DFT results

According to DFT-r2SCAN, C [Fd-3m] (under a constant hydrostatic pressure of 8 GPa, in shear on (111) along [11-2], other stresses relaxed, stress and strain counted from the hydrostatic state) has a distance between the C-C neighbours that the load stretches most (at 0% shear strain) of 1.532 Å, a distance between the C-C neighbours that the load stretches most (at 1.4% shear strain) of 1.537 Å, a distance between the C-C neighbours that the load stretches most (at 3.5% shear strain) of 1.546 Å, a distance between the C-C neighbours that the load stretches most (at 7% shear strain) of 1.559 Å, a distance between the C-C neighbours that the load stretches most (at 10.5% shear strain) of 1.573 Å and a distance between the C-C neighbours that the load stretches most (at 14% shear strain) of 1.586 Å.